compound; space group; case; functional; remark; solute-vacancy binding energy (positive if they attract) [eV]
Ni2Al3; P-3m1; Na migration by the vacancy mechanism, on Al's site, paired with a vacancy of Al; PBEsol on r2SCAN geometries; "not checked against measurements; the host rearranges differently round the pair and the lone vacancy"; 1.42